formula; symmetry; case; method; remark; γ_surf [J m-2]; experiment
Cr; Im-3m; (111) surface, 5.7 Å film; r2SCAN; doubtful; 3.84; Cr (Im-3m): mean surface energy = 2.3 J/m² (solid at melting point)
B2NP; R3m; (11-20) surface, 5.8 Å film; PET-OMat-S (machine-learned potential); -; -0.04; -
Cu3Au-type Pt3Zn; -; (111) face, 8.9 Å thin film; r2SCAN+rVV10; doubtful: it includes the strain energy of another functional's geometry; 1.89; -
hexagonal intermetallic MgBi; P-6m2; (11-20) face, 3.6 Å thin film; LDA; doubtful: it includes the strain energy of another functional's geometry; 0.46; -
monoclinic magnesium zinc silicide (Mg2ZnSi2); P2/c; (001) face, 16.7 Å thin film; PBE; doubtful: it includes the strain energy of another functional's geometry; 0.80; -
Li2GaAlO4; C2/m; (010) surface, 5.7 Å film; PBEsol; -; 1.78; -
orthorhombic LaGaO3; -; (001) face, 8.3 Å thin film; PBEsol; -; 1.18; -
rocksalt HfC; Fm-3m; (001) face, 7.0 Å thin film; PBEsol; doubtful: it includes the strain energy of another functional's geometry; 2.01; HfC (phase not stated): mean surface energy = 2.13 J/m² (1723 K, multiphase equilibrium)
cubic PaSO; F-43m; (110) face, 4.2 Å thin film; MACE-MPA-0 (machine-learned potential); -; -0.26; -
tetragonal copper indium telluride (CuInTe2); I-42d; (110) face, 4.5 Å thin film; PBE; -; 0.24; -
hexagonal TiSiC2; P63mc; (10-10) face, 8.4 Å thin film; PET-OMAD-S (machine-learned potential); -; 1.96; -
CsCrCl3; C2/m; (010) surface, 14.2 Å film; MACE-MPA-0 (machine-learned potential); not the ground state; 0.15; -